crystal & space group & method & peak center of the strongest Raman line [cm^-1] & integrated intensity of the strongest Raman line as a percentage of the total & absolute Raman efficiency of the dominant peak [×10⁻⁹ per cm per sr] & Raman scattering efficiency integrated over the whole spectrum [×10⁻⁹ per cm per sr] & mean optical dielectric constant \\
\hline
MoTeSe & R3m & r2SCAN+rVV10 and r2SCAN & 206 & 83 & 8600 & 10000 & 14.58 \\
ordered W0.875Mo0.125Se2 & P-6m2, #187 & r2SCAN+rVV10 and r2SCAN & 254 & 69 & 2800 & 4100 & 11.86 \\
bismuth indium sulfide BiIn2S4 & P4/nnc, #126 & r2SCAN+rVV10 and r2SCAN & 319 & 27 & 1700 & 6200 & 6.52 \\
calcium titanium oxide Ca2TiO4 & Pnma, #62 & r2SCAN & 750 & 37 & 110 & 290 & 3.26 \\